orthorhombic SnAu [Cmcm, no. 63] was studied in HSE06 (remark: doubtful: it includes the strain energy of another functional's geometry), where its energy relative to the P63/mmc phase equals 54.50 meV/atom.